{"formula": "TiAl3O6", "sg": "R3", "case": "+0.75% biaxial strain in the (0001) plane", "xc": "DFT (PBEsol)", "lattice constant a [Å]": 4.924, "lattice constant c [Å]": 13.19, "density [g/cm³]": 4.044, "mean distance to the nearest neighbour [Å]": 1.894, "shortest distance from O to its first shell of neighbours [Å]": 1.870, "longest distance from O to its first shell of neighbours [Å]": 2.113}
{"formula": "Co₃Pd", "sg": "Imm2", "case": "(010) biaxial strain, ε∥ = -3.6%, ε⊥ = 0", "xc": "DFT (PBEsol)", "net magnetic moment [μB/atom]": 1.33}